Simulation summary

With r2SCAN+rVV10, we obtain for P-3m1 SiTe2(01-11) on Pbam Ti9Se2(010) an interfacial work of separation of 1.49 J m-2, a shortest distance across the interface of 2.65 angstrom and a Φ(film) − Φ(substrate) of 0.06 eV.